Calculated properties

r2SCAN meta-GGA run on TaCoNi2 in No. 38, (001)-plane biaxial strain: +1.5% finished: theoretical band gap = 0.00 eV
HSE06 hybrid DFT run on Al2TaC2 in No. 71, external pressure of 4.5 GPa finished: theoretical band gap = 0.00 eV
DFT (PBEsol) run on YPt2Sn in No. 194 finished: theoretical band gap = 0.00 eV
HISS run on Ba2MnTeO6 in No. 123, ordered P4/mmm structure with 67% unlike-atom pairs finished: theoretical band gap = 0.00 eV